Relaxed structures from a DFT study of the aqueous cleavage of the Ta-N bond of TaO(OH)2-NHTaO(OH)2 (a cluster model of the oxidised surface of a nitride of Ta) by HCl; 3 further explicit waters, its parts already together

They can include metastable forms and fragments. Learned potentials proposed many of the starting structures.

An intermediate (1 Cl, 12 H, 1 N, 9 O and 2 Ta atoms, singlet), relaxed in B3LYP-D4 in a continuum of water:
25
pbc="F F F"
O -2.165 0.25 -0.474
Ta -0.92 1.577 -1.094
O 0.707 2.633 -1.234
O -0.827 2.148 1.089
N 0.538 -0.055 -0.498
Ta 0.645 -1.189 1.387
O 0.139 0.156 2.437
O 2.576 -0.894 1.372
O 1.323 -2.927 -0.142
Cl 0.837 -2.973 3.09
O -1.139 -1.874 0.842
O -2.172 3.06 -1.152
O -0.957 1.137 -2.965
H 1.581 2.586 -0.824
H -0.472 1.43 1.702
H 1.483 0.281 -0.704
H 3.238 -1.35 0.833
H -1.939 -0.572 0.027
H 0.729 -3.684 -0.277
H -0.309 2.948 1.272
H 0.358 -0.768 -1.214
H 2.205 -3.31 -0.011
H -2.571 3.531 -0.406
H -1.293 -2.66 0.298
H -1.595 0.517 -3.352
